Simulation summary

Crystal & Space group & System & Functional & Remark & Result \\
\hline
Ba2Ag & - & slab model of the (100) surface, ~12 Å thick, outermost Ag replaced by Zn & GGA-PBEsol & - & theoretical electronic band gap 0.0 eV \\
tetragonal Fe4Co4Ni5 & I4/m, No. 87 & - & MEAM (force field) & - & C44 97.62 GPa; ν (Hill average) 0.321; vL (polycrystal) 5.895 km/s; isotropic aggregate VS 3.025 km/s; θD from elastic constants 449.3 K \\
rhombohedral Ba2MgAu6Si & R-3m, No. 166 & - & SG4 & doubtful: it includes the strain energy of another functional's geometry & formation energy from the elements -0.5 eV/atom \\
tetragonal Fe2TlS2 & I4/mmm, No. 139 & - & GGA-PBEsol & - & average DOS within approximately ±0.2 eV of the Fermi level 0.297 states/eV per atom \\
hexagonal Mn7P4 & P-6m2, No. 187 & neutral C interstitial (C_i), simulation box of 33 atoms & GGA-PBEsol & - & average DOS within approximately ±0.4 eV of the Fermi level 0.788 states/eV per atom; spin polarization around the Fermi energy -6.33 %; cell spin magnetic moment 34.49 Bohr magnetons; largest on-site spin moment 3.421 Bohr magnetons \\
tetragonal AuAgIn & I4mm, No. 107 & - & GGA-PBEsol & - & theoretical electronic band gap 0.0 eV \\
CdZn4Te5 & I-4 & - & PET-OMat-S (machine-learned potential) & - & incompressibility 41 GPa \\
rhombohedral YMoW3Cu3O12 & R-3, No. 148 & - & HSE06 & - & atomic volume 11 Å^3/atom \\
monoclinic Ge5Te6 & C2/m, No. 12 & neutral vacant Te site (VTe) (site 2 of 3), simulation box of 33 atoms & HISS & - & average DOS within approximately ±0.4 eV of the Fermi level 0.198 states/eV per atom \\
monoclinic Li2PbGeS2Se2 & P2, No. 3 & - & GGA-PBEsol & - & theoretical electronic band gap 1.6 eV \\
rhombohedral TlCrF6 & R-3, No. 148 & neutral Xe interstitial (Xe_i), simulation box of 32 atoms & HSE06 & - & theoretical widest gap in the density of states around EF 2.838 eV; theoretical occupied-unoccupied gap 2.838 eV; cell spin magnetic moment 12 Bohr magnetons; largest on-site spin moment 2.860 Bohr magnetons \\
monoclinic Cu3Ni3Sn2 & Pm, No. 6 & - & r²SCAN & - & average nearest-neighbor distance around Cu (CN = 12) 2.650 Å; average nearest-neighbor distance around Ni (CN = 12) 2.651 Å \\